How well do first-principles methods describe WMoC2 (P-6m2)?

Band gap
- expt.: 0 eV (hexagonal, a metal, no gap)
- calculated, DFT (PBE): 0.00 eV
- calculated, r2SCAN meta-GGA: 0.00 eV
- calculated, BLYP: 0.00 eV
- calculated, DFT-LDA: 0.00 eV
- calculated, WC: 0.00 eV
- calculated, HSE06 hybrid DFT: 0.00 eV
- calculated, HSEsol: 0.00 eV
- calculated, DFT (PBEsol): 0.00 eV
- calculated, v2-sregTM: 0.00 eV